DFT results

1. (100)-oriented Si0.5Ge0.5 with a 2×1 surface whose dimer atoms each carry one Cl, etch step (*Si)GeCl3 + Cl2(g) → *SiCl + GeCl4(g) (Cl2 breaking the last Ge-Si back bond; once the site has reacted with 2 Cl2), at the Ge that starts bonded to Cl at 2.18, Cl at 2.18, Cl at 2.19, Cl at 2.77 and Si at 2.53 Å, whose 2.53 Å bond breaks, 1.22 nm² cell: HSE06-D3(BJ)//r²SCAN+rVV10 (remark: includes the strain of a crowded layer; its k-points omit Γ, so the gap may be too wide; one random arrangement of the alloy) theoretical energy gap Eg of the thin slab with its surface states prior to the reaction 1.97 eV, HOMO level of the slab before the etch step (E_vac = 0) -6.83 eV, lowest unoccupied level of the slab relative to the vacuum level before reaction -4.86 eV